DFT results

We ran r²SCAN on Zr on the Ti site in GaTi$_2$ [#139] (1 in every 18 substituted) and found that its lattice constant a is 3.201 Å, its lattice constant c is 9.624 Å, its mean distance from the doped site to its 14 nearest neighbours is 2.995 Å and its change in volume per atom is 1.640 %.
We ran r²SCAN on a neutral In vacancy in InTi$_2$ScC [#123] (30-atom simulation cell) and found that its density of states within about 0.4 eV of the Fermi level is 0.790 states/eV per atom.
We ran r²SCAN on Al on the Sn site in SnLiBr$_3$ [#161] (1 in every 8 substituted) and found that its net spin moment of the cell is 1 μB and its largest spin moment on one atom is 0.351 μB.
We ran HISS on AuPtCa$_2$ [#38] and found that its density of states within about 0.4 eV of the Fermi level is 0.309 states/eV per atom.
When the (10$\bar{1}$0) facet of GaFe$_3$Ta$_2$ [#194] (film 8.3 angstroms in thickness) is calculated with HSE, the work function is 4.2 eV.
When Ge on the Nb site in 1T-niobium disulfide (1 in every 9 substituted) is calculated with HISS, the density of states within about 0.4 eV of the Fermi level is 0.353 states/eV per atom.
We ran vdW-DF3-opt2 on the (100) facet of In$_5$N$_2$P$_2$Sb [#119] (film 7.8 angstroms in thickness) and found that its density of states within about 0.2 eV of the Fermi level is 0.111 states/eV per atom.
When CoFe$_2$Mn$_2$ [#139] is calculated with r²SCAN, the density of states within about 0.4 eV of the Fermi level is 0.719 states/eV per atom, the spin polarisation near the Fermi level is 38.98 % and the largest spin moment on one atom is 2.948 μB.
We ran GGA-PBEsol on cubic perovskite strontium ferrate(IV) [#221] and found that its volume is 11 Å³ per atom.
When Cr on the Mg site in AlB2-type magnesium diboride [#191] (1 in every 8 substituted) is calculated with HSE, the density of states within about 0.4 eV of the Fermi level is 0.165 states/eV per atom, the spin polarisation near the Fermi level is -4.26 %, the net spin moment of the cell is 2.974 μB and the largest spin moment on one atom is 2.867 μB.
When the (101) facet of AlTlPo$_2$ [#140] (film 5.4 angstroms in thickness) is calculated with HSE12, the computed band gap is 1.8 eV.
When the (001) facet of InNa$_4$Br$_5$ [#87] (film 12.2 angstroms in thickness) is calculated with N12 (remark: doubtful: it includes the strain energy of another functional's geometry), the surface energy is 0.0 J/m².
When a neutral Si vacancy (11-fold site) in Ru$_3$Ta$_2$Si$_2$ [#160] (28 atoms per supercell, pure elements as reference) is calculated with HSE (remark: doubtful: it includes the strain energy of another functional's geometry), the formation energy is 5.9 eV.
When the (110) facet of MgSbSe$_2$Br [#12] (film 11.3 angstroms in thickness) is calculated with GGA-PBEsol, the surface energy is 0.3 J/m².
We ran GGA-PBEsol on a neutral native Se interstitial in Hf$_2$Se$_3$ [#11] (30-atom simulation cell) (remark: doubtful: it relaxed to a cell whose proportions differ from the given one's by over 8%) and found that its density of states within about 0.4 eV of the Fermi level is 0.412 states/eV per atom.
We ran rigid-ion Morse (force field) on ordered Ba$_{0.5}$Sr$_{0.5}$TiO$_3$ [#99] (remark: doubtful) and found that its volume is 12 Å³ per atom.